DFT results

Formula, System, Functional, Remark, Transition-state energy relative to the adsorbed state [eV], ETS relative to separated reactants [eV], Barrier for the back reaction of the adsorbed products [eV], "Overall reaction barrier, maximum energy rise from any state to a subsequent state, including product desorption [eV]"
OH-covered a-SiO2 with 4.1 OH nm⁻², "reaction O-H* + SiMe3(NMe2) → O-SiMe2(NMe2)* + CH4 (first ligand exchange), periodic surface cell, 1.45 nm²", RPBE//r2SCAN+rVV10, r2SCAN+rVV10 missed its lab check on barriers; a higher saddle may lie on the way; a lower path may exist; one patch of a glass that a learned potential made, 1.55, 1.69, 2.52, 1.69